DFT results

crystal & space group & system & functional & remark & result \\
\hline
Cs$_2$NaVF$_6$ & R$\bar{3}$m & neutral missing vanadium atom (Va$_{V}$) (site 2 of 2), 40-atom simulation cell & DFT (PBEsol) & - & total spin moment m$_s$ of the cell 3 Bohr magnetons; largest on-site spin moment 1.302 Bohr magnetons \\
WAlO$_4$ & C2/m & Ge substituting for Al (Ge$_{Al}$), 1 of 6 replaced & r2SCAN meta-GGA & doubtful: two programs disagree under PBEsol & total spin moment m$_s$ of the cell 1 Bohr magnetons \\
hexagonal BaTiO$_3$ & - & Na substituting for Ba (Na$_{Ba}$) (site 1 of 2), 1 of 6 replaced & r2SCAN meta-GGA & doubtful: the cell isn't fully relaxed & total spin moment m$_s$ of the cell 1 Bohr magnetons; largest on-site spin moment 0.332 Bohr magnetons \\
Ti3SiO8 & Cm & neutral O vacancy (site 3 of 8), 36-atom cell & r2SCAN+rVV10 & - & total spin moment m$_s$ of the cell 2 Bohr magnetons; largest on-site spin moment 0.566 Bohr magnetons \\
Ga$_3$Se$_2$S & P3m1 & P substituting for S (P$_{S}$) (site 2 of 2), 1 of 6 replaced & rVV10 & doubtful & total spin moment m$_s$ of the cell 0.173 Bohr magnetons; largest on-site spin moment 0.041 Bohr magnetons \\
Ga5Al2Sb7 & R3m & neutral Ga vacancy (site 4 of 5), 42-atom cell & PBEsol+D3(BJ) & doubtful & total spin moment m$_s$ of the cell 0.998 Bohr magnetons \\
pyrite-type PdN$_2$ & - & Cr substituting for Pd (Cr$_{Pd}$), 1 of 16 replaced & r2SCAN meta-GGA & doubtful: the moment doesn't fit the electron count, so bands are partly filled on this k-mesh & total spin moment m$_s$ of the cell 3.407 Bohr magnetons; largest on-site spin moment 2.905 Bohr magnetons \\
SrGa2Se2Te2 & Cccm & Sb substituting for Se, 1 in 8 & DFT (PBEsol) & - & total spin moment m$_s$ of the cell 1 Bohr magnetons; largest on-site spin moment 0.274 Bohr magnetons \\
Ra2FeTaO6 & Fm-3m & neutral Ra vacancy, 40-atom cell & r2SCAN meta-GGA & not the ground state & total spin moment m$_s$ of the cell 18 Bohr magnetons; largest on-site spin moment 3.715 Bohr magnetons \\
FrRbMnF$_5$ & Pmmm & O substituting for F (O$_{F}$) (5-fold site), 1 of 20 replaced & r2SCAN meta-GGA & - & total spin moment m$_s$ of the cell 1 Bohr magnetons; largest on-site spin moment 3.415 Bohr magnetons \\
KGeCl$_3$ & P$\bar{1}$ & neutral missing Cl atom (v$_{Cl}$) (4-fold site), 30-atom simulation cell & r2SCAN meta-GGA & - & total spin moment m$_s$ of the cell 1 Bohr magnetons; largest on-site spin moment 0.223 Bohr magnetons \\
CdCN$_2$ & R$\bar{3}$m & Pt substituting for Cd (Pt$_{Cd}$), 1 of 16 replaced & r2SCAN meta-GGA & - & total spin moment m$_s$ of the cell 2 Bohr magnetons; largest on-site spin moment 1.184 Bohr magnetons \\
CrNi3Te4 & P-43m & neutral Te vacancy, 32-atom cell & DFT (PBEsol) & doubtful & total spin moment m$_s$ of the cell 1.025 Bohr magnetons \\
glaserite-type K$_3$NaMo$_2$O$_8$ & P$\bar{3}$m1 & neutral F interstitial defect (F$_{i}$), 42-atom simulation cell & MS0 & - & total spin moment m$_s$ of the cell 1 Bohr magnetons; largest on-site spin moment 0.611 Bohr magnetons \\
Hf2Sn2S5Se3 & Pm & Sb substituting for S (site 2 of 5), 1 in 10 & DFT-LDA & doubtful & total spin moment m$_s$ of the cell 0.004 Bohr magnetons; largest on-site spin moment 0.001 Bohr magnetons \\
wurtzite CdTe & - & Co substituting for Cd (Co$_{Cd}$), 1 of 18 replaced & DFT (PBEsol) & - & total spin moment m$_s$ of the cell 3 Bohr magnetons; largest on-site spin moment 2.049 Bohr magnetons \\